Calculated properties

According to r²SCAN+rVV10, K2AuSb [Cmcm] has an Eb (hydrogenic donor) of 49.2 meV, an orbit radius of a donor electron in the hydrogenic model of 13.0 angstrom and a static permittivity εs in the screened Coulomb potential of a point charge of 11.5.
At the r²SCANh level, Y16AgZn7S32 [P-43m] shows a calculated electronic band gap of 0.00 eV.